Calculated properties

| compound | case | theory | remark | lower end of the Co–Co bond-length range [Å] | Co-Co bond length (max) [Å] | Co–F bond length to the adsorbate [Å] |
|---|---|---|---|---|---|---|
| bare Co(0001) | surface Co atom (bonded to 9 Co, and to F of the adsorbate; 0.1 Å above the adsorbate-free surface's top heavy atom; one of 4 alike) beside reacted XeF2 (split into Xe (with no bond to the surface) and 2 × F (on Co)), coverage 1.19 per nm² | r²SCAN+rVV10 | other products may be lower | 2.40 | 2.60 | 2.02 |